Q: What does HISS give for a Ge dangling bond (backed by two Ge and one O) near the interface of GeO2 on Ge(001) (0.9 Å into the Ge from interface 1, total charge 0, reaction: among the atoms of Ge-Cl + H2O, a step that breaks Ge-Cl and O-H and forms Ge-O, Ge-Cl, Ge-O and O-H) (remark: one path at one site in one model; may include a change elsewhere in the stack; not checked against measurements)?
A: The energy change of the reaction (products minus reactants) is 0.02 eV.

Task: estimate the DFT-r2SCAN result for a Ga dangling bond (backed by three N) near the interface of SiO2 on the polar faces of GaN (0.7 Å into the GaN from interface 1, the Ga face, (0001), of GaN against SiO2, total charge 0, reaction: among the atoms of Ga-H + HCl, a step that breaks Ga-H and O-H and forms Ga-Cl and H-H) (remark: one path at one site in one model; not checked against measurements).
Answer: energy change of the reaction (products minus reactants) -0.14 eV